We ran PBEsol on HSE06 geometries on the complex formed by a substitutional Fe impurity at the Ga site and a substitutional As impurity at the N site in wurtzite gallium nitride (P6₃mc, #186) (charge +1, spin 2, about C3v symmetry, nucleus: Ga with 3 N at 1.92 to 1.93 Å and 1 As at 2.32 Å, 3.83 Å from the atom with the most spin, mean of 3 alike) (remark: may be spin-contaminated; the isotropic part lacks core polarization) and found that its isotropic ⁶⁹Ga hyperfine coupling a is 5.90 MHz and its axial ⁶⁹Ga hyperfine coupling b (A∥ = a + 2b) is 2.03 MHz.